| Formula | Symmetry | Case | Theory | Remark | Net magnetic moment [μB/atom] |
|---|---|---|---|---|---|
| dimanganese nitride | #60 | in the ferromagnetic phase | PBEsol | - | 1.2 |
| Co₃Ta | #139 | with the lattice vectors of TaIr₃ | PBEsol | - | 0.6 |
| W₂V₂S₇Te | #156 | - | rev-vdW-DF2 | - | 0.1 |
| TaV2S3Se3 | Cm | - | r²SCAN+D3(BJ) | - | 0.3 |
| manganese mononitride | #139 | (100)-plane biaxial strain: +2%, cell clamped out of plane | LDA | - | 0.0 |
| MoZrTi₂S₈ | #10 | uniaxially strained by -2.25% along [100], zero transverse strain | r²SCAN+rVV10 | - | 0.1 |
| GaInRh₄Fe₂ | #123 | - | PBEsol+SOC | - | 1.0 |
| Pd₃PtFe₄ | #12 | - | r2SCAN | - | 1.7 |
| U₃Si₂C₂ | #139 | - | HLE17 | - | 1.0 |
| MnWAs | #129 | - | revTPSS | not the ground state | 1.1 |
| Co₅Ge₃ | #65 | under biaxial strain of +1.2% in the (010) plane | GAM | - | 0.2 |
| FeN | I4/mmm | - | LDA | - | 0.0 |
| Mn₄PdFe₄ | #139 | - | mBEEF | - | 3.1 |
| Fe₂Te | #63 | with the lattice vectors of Ni₂Te | rVV10 | doubtful | 0.0 |
| NiVLu₂O₆ | #148 | - | PBEsol | doubtful | 0.1 |
| GaFe₅ | #164 | - | BEEF-vdW | - | 2.0 |